First-principles data

ordered Ba0.5Sr0.5TiO3 (space group P4/mmm) (+0.5% axial strain in the [001] direction) was studied in DFT-PBEsol, where its average transverse strain equals -0.124 %.
Within DFT (LDA), Sc3B5N8 (space group P3m1) is found to have an E_f of -0.7 eV atom⁻¹.
MgFBr (space group P63/mmc) (-1.2% axial strain in the [1-100] direction) was studied in DFT-HSE06, where its computed smallest direct gap equals 5.170 eV.
Within PET-OMAD-S (machine-learned potential), SnCd2S3 (space group I4/mmm) is found to have a K0 of 71 GPa.
θ-alumina (+1% [010] uniaxial strain, lateral dimensions fixed) was studied in PBE0, where its computed smallest direct gap equals 7.183 eV. When unstrained Al2O3 (α, R-3c) is measured, the band gap is 8.8 eV (300 K).
Within PW91, TaNb2C3 (space group Immm) (biaxially strained by -2.4% in the (100) plane) is found to have an electronic DOS in a window of about ±0.2 eV centered on the Fermi energy of 0.331 states/eV per atom.
Within PET-OMat-S (machine-learned potential), a 2D sheet of GeGa2Te4 (remark: without LO-TO splitting) is found to have a highest optical phonon frequency at Γ of 174 cm⁻¹.
Within DFT (LDA), CdHg5Te6 (space group C2) (biaxially strained by +2% in the (001) plane) is found to have a volume per atom of 30 Å³ per atom.
MgO (space group P42/mnm) (-2% uniaxial strain along [001]) was studied in LAK, where its hole effective mass mh* harmonically averaged over directions equals 2.173 m_e, its energy difference ΔE with respect to the unstrained lattice equals 2.475 meV per atom and its uniaxial stress (+ tensile, − compressive) equals -3.093 GPa.
Within revPBE, AuCoIn (space group P63/mmc) (remark: doubtful: it includes the strain energy of another functional's geometry) is found to have an E_f of 0.3 eV atom⁻¹.
Within DFT-r2SCAN, Sr2TiNbO6 (space group P4/mmm) is found to have a volume per atom of 13 Å³ per atom.
Al2InGa3As6 (space group P31m) was studied in DFT-PBEsol, where its lattice parameter a equals 6.998 Å, its c-axis length equals 6.661 Å, its density ρ equals 4.864 g/cc, its mean nearest-neighbor separation equals 2.463 Å, its shortest As–neighbor distance in the first coordination shell equals 2.433 Å and its longest As bond length in the first coordination shell equals 2.626 Å.
Within PW91, NbMn (space group Cmmm) is found to have an electronic DOS in a window of about ±0.2 eV centered on the Fermi energy of 1.100 states/eV per atom, a mean magnitude of the group velocity on the Fermi surface of 3.936 10⁵ m/s, a spin polarization near EF of 34.70 % and a max. atomic spin moment ms of 0.742 μB.
Within DFT-PBEsol, CrRuAs2 (space group Pmc21) is found to have an E_f of -0.2 eV atom⁻¹.
HfTa3C4 (space group Pm-3m) (P = 5 GPa) was studied in PET-OMAD-S (machine-learned potential), where its volume per atom equals 11 Å³ per atom.
Within r²SCAN+rVV10, TaWSe3Te (space group P3m1) (remark: doubtful: it includes the strain energy of another functional's geometry) is found to have an E_f of -0.6 eV atom⁻¹.